DFT results

| Compound | Space group | Method | Remark | Formation energy [eV per atom] | experiment |
|---|---|---|---|---|---|
| TiVGe2Si2 | F222 | r2SCAN+rVV10 | doubtful: it includes the strain energy of another functional's geometry | -0.36 | - |
| Sr2RuBiO6 | Fm-3m | DFT (PBEsol) | not the ground state | -1.84 | - |
| Zr3HfO8 | I-42m | SevenNet-l3i5 (machine-learned potential) | - | -3.35 | - |
| Sn<sub>3</sub>SiO<sub>8</sub> | Pmm2, #25 | PBE+D3(BJ) | doubtful: it includes the strain energy of another functional's geometry | -1.68 | - |
| InAlPSb | R3m, #160 | SevenNet-0 (machine-learned potential) | - | -0.24 | - |
| α-LiGaO<sub>2</sub> | - | DFT (PBEsol) | - | -2.11 | - |
| GaAl<sub>3</sub>As<sub>3</sub>Bi | R3m, #160 | DFT (PBEsol) | - | -0.22 | - |
| lanthanum telluride (LaTe) | P6<sub>3</sub>mc, #186 | r2SCAN meta-GGA | - | -1.22 | LaTe (Fm-3m): formation enthalpy -279.2 kJ/mol (298 K, Knudsen effusion mass spectrometry) |
| Zn-Ga-Al compound ZnGaAl | P4mm, #99 | DFT-LDA | - | 0.08 | - |
| gold thallium chloride (AuTlCl<sub>4</sub>) | C2/m, #12 | SevenNet-0 (machine-learned potential) | doubtful: it includes the strain energy of another functional's geometry | -0.50 | - |
| Cs<sub>2</sub>Ge<sub>2</sub>Cl<sub>3</sub>Br<sub>3</sub> | P-4m2, #115 | DFT (PBEsol) | doubtful: it includes the strain energy of another functional's geometry | -1.30 | - |
| In<sub>4</sub>Al<sub>2</sub>AsSb<sub>5</sub> | P3m1, #156 | SevenNet-0 (machine-learned potential) | - | -0.14 | - |
| rubidium palladium vanadium oxide (Rb<sub>3</sub>PdVO<sub>4</sub>) | Cmcm, #63 | PBE+U | - | -1.65 | - |
| GaB5N3P3 | P3m1 | r2SCAN+D3(BJ) | - | -0.32 | - |
| magnesium mercury zinc telluride (MgHgZn<sub>2</sub>Te<sub>4</sub>) | P-4m2, #115 | DFT (PBE) | - | -0.48 | - |
| Ag-Cu-Sn compound Ag<sub>3</sub>Cu<sub>3</sub>Sn<sub>2</sub> | Pm, #6 | DFT (PBEsol) | - | 0.02 | - |
| gold antimonide (Au<sub>5</sub>Sb) | R32, #155 | PBE+D3(BJ) | doubtful: it includes the strain energy of another functional's geometry | 0.02 | - |
| SrGdO2Br | Cmcm | PBE+U | - | -3.22 | - |
| lutetium ruthenium boride (LuRuB) | P-62m, #189 | PET-MAD-S 1.6 (machine-learned potential) | - | -0.52 | - |
| Ba2Zr2N3F3 | P-4m2 | PET-MAD-S 1.6+D3(BJ) (machine-learned potential) | - | -2.62 | - |
| K2PtCl6-type Rb<sub>2</sub>TiCl<sub>6</sub> | - | r2SCAN meta-GGA | doubtful: it includes the strain energy of another functional's geometry | -2.12 | formation enthalpy -1767 kJ/mol |
| BaIn2Si2 | P4mm | DFT (PBEsol) | - | -0.03 | - |
| Mg<sub>2</sub>GeZn<sub>2</sub>O<sub>5</sub> | R3m, #160 | PW91 | - | -1.78 | - |
| erniggliite (Tl<sub>2</sub>As<sub>2</sub>SnS<sub>6</sub>) | - | DFT (PBE) | - | -0.31 | - |
| PbGe<sub>5</sub>C<sub>2</sub> | P3m1, #156 | rev-vdW-DF2 | - | 1.12 | - |
| KLaTi2O6 | Pmm2 | DFT (PBEsol) | - | -3.19 | - |
| Ga2AlAs2Sb | Cm | DFT (PBE) | - | -0.29 | - |
| hafnium chromium carbide (HfCrC<sub>2</sub>) | P4/mmm, #123 | DFT (PBEsol) | not the ground state | -0.22 | - |
| W-Mo-Co compound WMoCo<sub>6</sub> | P-6m2, #187 | DFT (PBEsol) | - | -0.12 | - |
| NaLaGe<sub>2</sub>O<sub>6</sub> | I-42m, #121 | r2SCAN meta-GGA | - | -2.37 | - |
| magnesium cadmium zinc oxide (MgCd<sub>2</sub>ZnO<sub>4</sub>) | Amm2, #38 | DFT (PBEsol) | - | -1.51 | - |
| BaHg2PAs | P4mm | DFT (PBEsol) | - | -0.31 | - |